First-principles data

GGA-PBEsol gives a nanosheet of BiTaSe4 a mean density of states in a window of roughly ±0.4 eV centred on E_F of 0.297 states/eV per atom.

LAK gives the neutral V_Ge defect (site 3 of 3) in Nb2Mo2Ge3Si5 [#38] (36 atoms/cell) a mean density of states in a window of roughly ±0.4 eV centred on E_F of 0.347 states/eV per atom.

GGA-PBE gives the neutral O_i defect in rutile RuO2 (24 atoms/cell) a mean density of states in a window of roughly ±0.4 eV centred on E_F of 0.624 states/eV per atom.

GGA-PBE gives Ti6TaNbSi8 [#65] a mean density of states in a window of roughly ±0.4 eV centred on E_F of 0.603 states/eV per atom and an excess enthalpy over a mechanical mixture of Pmmm Ti3TaSi4 and Pmmm Ti3NbSi4 of -0.006 meV/atom.